Computed values

crystal	symmetry	theory	result
Hg₂SnSiAs₄	I-4	r2SCAN+rVV10	Hg-projected mean phonon frequency 61 cm-1; Sn-projected mean phonon frequency 132 cm-1; Si-projected mean phonon frequency 323 cm-1; As-projected mean phonon frequency 172 cm-1
Sr₃AsN	Pnma	r2SCAN+rVV10	Sr-projected mean phonon frequency 116 cm-1; As-projected mean phonon frequency 110 cm-1; N-projected mean phonon frequency 339 cm-1
BPS4	I222	r2SCAN+rVV10	B-projected mean phonon frequency 593 cm-1; P-projected mean phonon frequency 415 cm-1; S-projected mean phonon frequency 265 cm-1
NaC2O2	P21/c	DFT (r2SCAN)	Na-projected mean phonon frequency 178 cm-1; C-projected mean phonon frequency 915 cm-1; O-projected mean phonon frequency 464 cm-1
CrVAsO6	P42nm	r2SCAN+U	Cr-projected mean phonon frequency 327 cm-1; V-projected mean phonon frequency 320 cm-1; As-projected mean phonon frequency 297 cm-1; O-projected mean phonon frequency 505 cm-1
manganese aluminum oxide	Imma	r2SCAN+U	Mn-projected mean phonon frequency 230 cm-1; Al-projected mean phonon frequency 411 cm-1; O-projected mean phonon frequency 482 cm-1
Ba₅Se₄S	Immm	r2SCAN+rVV10	Ba-projected mean phonon frequency 87 cm-1; Se-projected mean phonon frequency 111 cm-1; S-projected mean phonon frequency 165 cm-1
CuSe6F2	P-1	r2SCAN+rVV10	Cu-projected mean phonon frequency 172 cm-1; Se-projected mean phonon frequency 142 cm-1; F-projected mean phonon frequency 225 cm-1
Sr₃Ga₃N₅	P-1	DFT (r2SCAN)	Sr-projected mean phonon frequency 135 cm-1; Ga-projected mean phonon frequency 227 cm-1; N-projected mean phonon frequency 454 cm-1
In₂Ga₃P₃S₃	Pmm2	DFT (r2SCAN)	In-projected mean phonon frequency 123 cm-1; Ga-projected mean phonon frequency 179 cm-1; P-projected mean phonon frequency 315 cm-1; S-projected mean phonon frequency 242 cm-1
CrTi₆O₁₂	P-1	r2SCAN+U	Cr-projected mean phonon frequency 318 cm-1; Ti-projected mean phonon frequency 287 cm-1; O-projected mean phonon frequency 452 cm-1
CuMg2AlSe4	I-42m	DFT (r2SCAN)	Cu-projected mean phonon frequency 102 cm-1; Mg-projected mean phonon frequency 254 cm-1; Al-projected mean phonon frequency 309 cm-1; Se-projected mean phonon frequency 147 cm-1
CuPdO₂	Pmna	DFT (r2SCAN)	Cu-projected mean phonon frequency 212 cm-1; Pd-projected mean phonon frequency 201 cm-1; O-projected mean phonon frequency 489 cm-1
Nb3AlC2	P63/mmc	DFT (r2SCAN)	Nb-projected mean phonon frequency 216 cm-1; Al-projected mean phonon frequency 243 cm-1; C-projected mean phonon frequency 599 cm-1
BaBi₂F₁₂	P-1	r2SCAN+rVV10	Ba-projected mean phonon frequency 92 cm-1; Bi-projected mean phonon frequency 152 cm-1; F-projected mean phonon frequency 290 cm-1
dicopper tin trisulfide	Cmc2₁	DFT (r2SCAN)	Cu-projected mean phonon frequency 113 cm-1; Sn-projected mean phonon frequency 133 cm-1; S-projected mean phonon frequency 256 cm-1
Na₂Al₂TeS₃	C2	r2SCAN+rVV10	Na-projected mean phonon frequency 144 cm-1; Al-projected mean phonon frequency 322 cm-1; Te-projected mean phonon frequency 98 cm-1; S-projected mean phonon frequency 237 cm-1
CaBiO₂Cl	P2₁/m	DFT (r2SCAN)	Ca-projected mean phonon frequency 210 cm-1; Bi-projected mean phonon frequency 114 cm-1; O-projected mean phonon frequency 398 cm-1; Cl-projected mean phonon frequency 129 cm-1
BiCuSnS₄	Imma	DFT (r2SCAN)	Bi-projected mean phonon frequency 82 cm-1; Cu-projected mean phonon frequency 100 cm-1; Sn-projected mean phonon frequency 119 cm-1; S-projected mean phonon frequency 225 cm-1
SrZr₃O₄F₆	Fm-3m	DFT (r2SCAN)	Sr-projected mean phonon frequency 110 cm-1; Zr-projected mean phonon frequency 245 cm-1; O-projected mean phonon frequency 482 cm-1; F-projected mean phonon frequency 297 cm-1
MgHg2CdSe4	I-42m	r2SCAN+rVV10	Mg-projected mean phonon frequency 247 cm-1; Hg-projected mean phonon frequency 58 cm-1; Cd-projected mean phonon frequency 98 cm-1; Se-projected mean phonon frequency 144 cm-1
Ca₃BiN	P6₃/mmc	r2SCAN+rVV10	Ca-projected mean phonon frequency 193 cm-1; Bi-projected mean phonon frequency 63 cm-1; N-projected mean phonon frequency 422 cm-1
YAuO₃	P2₁/m	DFT (r2SCAN)	Y-projected mean phonon frequency 189 cm-1; Au-projected mean phonon frequency 155 cm-1; O-projected mean phonon frequency 449 cm-1
wurtz-stannite Cu₂FeSiS₄	-	DFT (r2SCAN)	Cu-projected mean phonon frequency 121 cm-1; Fe-projected mean phonon frequency 168 cm-1; Si-projected mean phonon frequency 376 cm-1; S-projected mean phonon frequency 282 cm-1